Calculated properties

| formula | symmetry | system | theory | remark | result | expt. |
|---|---|---|---|---|---|---|
| Ge2As2Te5 | No. 164 | -0.8% biaxial strain in the (10-10) plane | r2SCAN+rVV10 | - | lattice constant c 16.72 Å; density 6.348 g/cm³; mean distance to the nearest neighbour 2.877 Å; shortest distance from Ge to its first shell of neighbours 2.916 Å; longest distance from Ge to its first shell of neighbours 2.954 Å; strain normal to the (10-10) plane 0.444 % | unstrained Ge2As2Te5 (trigonal, P-3m1): a = 4.084, c = 17.01 Å, density 6.3 g/cm³ (X-ray density) |
| PN | C2/m | - | rev-vdW-DF2 | doubtful | lattice constant c 8.938 Å | - |
| ScCo3B2 | No. 191 | +1% uniaxial strain along [11-20] | r²SCAN | - | lattice constant c 2.898 Å; density 6.691 g/cm³; mean distance to the nearest neighbour 2.157 Å; shortest distance from Co to its first shell of neighbours 2.024 Å; longest distance from Co to its first shell of neighbours 2.027 Å; mean transverse strain -0.280 % | unstrained ScCo3B2 (P6/mmm): c = 2.977 Å (298 K) |
| Au3Sn2Pb | R32 | - | r²SCAN | doubtful: two programs disagree under PBEsol | lattice constant c 16.90 Å | - |
| ErHBr2 | P63/mmc | - | rVV10 | doubtful | lattice constant c 13.79 Å | - |
| BaSnHgO2Cl2 | No. 8 | - | GGA-PBEsol | doubtful | lattice constant c 7.984 Å | - |
| LiBa4CuC2O10 | No. 121 | -0.75% uniaxial strain along [100] | HSE | - | lattice constant c 15.30 Å; density 5.274 g/cm³; mean distance to the nearest neighbour 1.802 Å; shortest distance from O to its first shell of neighbours 1.276 Å; longest distance from O to its first shell of neighbours 1.840 Å; mean transverse strain 0.186 % | - |
| ScTl2InCl6 | No. 146 | +3% uniaxial strain along [1-100] | GGA-PBEsol | - | lattice constant c 18.23 Å; density 4.270 g/cm³; mean distance to the nearest neighbour 2.664 Å; shortest distance from Tl to its first shell of neighbours 3.126 Å; longest distance from Tl to its first shell of neighbours 3.328 Å; mean transverse strain -1.651 % | - |